Simulation summary

Compound, Case, Functional, Remark, Result
low-density a-InGaZnO₄ model with ρ = 5.24 g·cm⁻³, "Zn atom (bonded to 4 O at 1.89 to 2.18 Å), no defects, quench #3", HSE06 on r2SCAN geometries, such values missed their lab check; a learned potential made the glass, ⁶⁷Zn NMR quadrupolar coupling parameter C_Q 29.1 MHz
OH-terminated amorphous SiO₂ (4.1 OH nm⁻²), "reaction [C4H7O2]* + Ru(EtCp)2 → EtCp* + [C4H7O2]Ru(EtCp) (Ru(EtCp)2 = bis(ethylcyclopentadienyl)ruthenium) at a full inhibitor layer of butanoic acid (bound by nPrCOOH + OH* → C4H7O2* + H2O; 3.4 per nm²), less one molecule per cell,, 1.45 nm² supercell, gas pressure 10 Pa", transition-state theory on HSE06-D3(BJ)//r2SCAN+rVV10, "not checked against measurements; from a constrained structure, not a true saddle; one patch of a glass that a learned potential made; the slab has a lower form; with estimated vibrations", log10 of the forward rate constant from the adsorbed state (s⁻¹) at 250 °C -30.6